r2SCAN and r2SCAN+rVV10 gives Bi2O2(C4O4) (#12) a static dielectric constant of 14.9.
DFT (r2SCAN) predicts that Ba3SrCa2Mo2O12 (#115) (remark: has imaginary modes) has a high-frequency dielectric constant of 4.41, a refractive index n of 2.10, a linear birefringence of 0.000, a reflectivity below the band gap of 0.126, an optical polarizability of 37.0 Å³ per formula unit and a highest polar longitudinal optical phonon frequency of 812 1/cm.
DFT (r2SCAN) gives SrRuVO6 (#143) a highest lattice vibrational frequency of 764 1/cm, a mean phonon frequency of 365 1/cm, a Debye temperature from the first moment of the phonon density of states of 701 K, a width of the largest phonon bandgap of 33 1/cm, a zero-point energy (ZPE) of 68.0 meV per atom and a c_V(298 K) of 0.504 J/(g K).
DFT (r2SCAN) gives Nowotny–Juza LiZnN (remark: without LO-TO splitting) a highest Γ-point phonon frequency of 482 1/cm.
r2SCAN+U predicts that Ba4LaMn3O12 (#166) has a one-dimensional r.m.s. amplitude of vibration of barium atoms at 298 K of 0.097 Å, a one-dimensional r.m.s. amplitude of vibration of lanthanum atoms at 298 K of 0.074 Å, a one-dimensional r.m.s. amplitude of vibration of manganese atoms at 298 K of 0.071 Å and a one-dimensional r.m.s. amplitude of vibration of oxygen atoms at 298 K of 0.111 Å.
r2SCAN + spin-orbit coupling gives holes in In2HfS3 (#11) (remark: The undoped crystal's own electrons and holes change the coefficient by 10 μV/K or more up to 10¹⁹ per cm³ at 300 K, up to 10²⁰ at 600 K and up to 10²⁰ at 900 K, and the second set's often at heavier doping and lower temperature too. Those values, of which some even have their sign reversed, hang on the gap, and on giving electrons and holes the same relaxation time. r2SCAN usually makes a gap too narrow. HSE06 gives these bands a gap of 0.11 eV) a thermoelectric power at 300 K and a carrier density of 1e+18 cm⁻³ of 7 μV/K, a thermoelectric power at 300 K and a carrier density of 1e+19 cm⁻³ of 92 μV/K, a thermoelectric power at 300 K and a carrier density of 1e+20 cm⁻³ of 88 μV/K and a thermoelectric power at 300 K and a carrier density of 1e+21 cm⁻³ of 12 μV/K.
DFT (r2SCAN) predicts that elpasolite Cs2NaYF6 (#225) has a Cs-projected mean phonon frequency of 67 1/cm, a Na-projected mean phonon frequency of 190 1/cm, an Y-projected mean phonon frequency of 197 1/cm and a F-projected mean phonon frequency of 223 1/cm.
r2SCAN + spin-orbit coupling predicts that ZnGeSe2 (#156) has a Seebeck coefficient at zero doping and 600 K with 1/τ(E) ∝ DOS(E) of -809 μV/K and a Seebeck coefficient at zero doping and 900 K with 1/τ(E) ∝ DOS(E) of -472 μV/K.
hybrid DFT (HSE06) gives the Ta 4f7/2 core level of wolframite-type ScTaO4 a core-electron binding energy (CEBE) measured from the VB top of 22.47 eV.
r2SCAN+U gives SrMgVF6 (#163) a one-dimensional r.m.s. amplitude of vibration of strontium atoms at 298 K of 0.094 Å, a one-dimensional r.m.s. amplitude of vibration of magnesium atoms at 298 K of 0.095 Å, a one-dimensional r.m.s. amplitude of vibration of vanadium atoms at 298 K of 0.090 Å and a one-dimensional r.m.s. amplitude of vibration of fluorine atoms at 298 K of 0.122 Å.
r2SCAN + spin-orbit coupling gives BaAs2 (#7) (remark: The undoped crystal's own electrons and holes change the coefficient by 10 μV/K or more up to 10¹⁹ per cm³ at 600 K and up to 10²⁰ at 900 K, and the second set's often at heavier doping and lower temperature too. Those values, of which some even have their sign reversed, hang on the gap, and on giving electrons and holes the same relaxation time. r2SCAN usually makes a gap too narrow. HSE06 gives these bands a gap of 0.82 eV) an undoped electrical conductivity over relaxation time along the best-conducting direction at 300 K of 0.00015 ×10¹⁸ per Ω m s, an undoped electrical conductivity over relaxation time along the best-conducting direction at 600 K of 0.069 ×10¹⁸ per Ω m s, an undoped electrical conductivity over relaxation time along the best-conducting direction at 900 K of 0.66 ×10¹⁸ per Ω m s, a second-highest principal conductivity over scattering time at 300 K without doping of 0.00010 ×10¹⁸ per Ω m s, a second-highest principal conductivity over scattering time at 600 K without doping of 0.036 ×10¹⁸ per Ω m s and a second-highest principal conductivity over scattering time at 900 K without doping of 0.30 ×10¹⁸ per Ω m s.
PBEsol + spin-orbit coupling predicts that LaAu3In4 (#123) has an electron-phonon coupling parameter λ_ep of 0.49, a percentage of the electron-phonon coupling constant λ from the three lowest branches of 31 %, a SC transition temperature (Tc) of 0.47 K, a T_c^aniso of 0.48 K, a critical temperature T_c estimated with McMillan's equation of 0.55 K and a Tc (Allen-Dynes) of 0.56 K.